r2SCAN predicts that Cd₂O₅Zn₃ (I4̄m2) has a volume per atom of 13.4 A^3/atom.